Simulation summary

Crystal & Space group & System & Theory & Calculated E$_g$^dir [eV] \\
\hline
monoclinic Rb$_2$AuCuSe$_2$ & #12 & -1% [100] uniaxial strain & DD-r²SCANH & 3.178 \\
triclinic Cd$_2$SiGePAs$_3$ & #1 & with the lattice vectors of Zn$_2$SiGePAs$_3$ & WC & 1.129 \\
rhombohedral LiIn$_2$NbO$_6$ & #146 & - & DD-r²SCANH & 5.516 \\
tetragonal Sr$_2$GeO$_4$ & #139 & (001) plane strained biaxially by +1.5%, remaining dimensions unchanged & DFT-LDA & 2.974 \\